{"formula": "magnesium chloride", "case": "sheet", "xc": "WC", "calculated smallest direct gap [eV]": 6.319}
{"formula": "Ba₂CdS₃", "sg": "Pnma, no. 62", "xc": "HISS", "calculated smallest direct gap [eV]": 3.403}